Calculated properties

crystal & symmetry & method & result \\
\hline
SrC$_6$H & R3m, no. 160 & r2SCAN+rVV10 & mass per unit volume 3.16 g/cm³; decomposition energy ΔE$_d$ (compound minus competing phases) -7 meV/atom; atomisation energy per atom 6.49 eV atom⁻¹; density of states at the Fermi level 0.20 per eV per atom \\
Cs$_3$SbTe$_3$ & R3m, no. 160 & r2SCAN & r2SCAN electronic dielectric constant 4.81 \\
Li2Y2S3 & R-3m & PBEsol & mass per unit volume 3.77 g/cm³; density of states at the Fermi level 0.25 per eV per atom \\
Ba$_2$SrCl$_6$ & P-62m, no. 189 & HSE06 & calculated E$_g$ 5.7 eV \\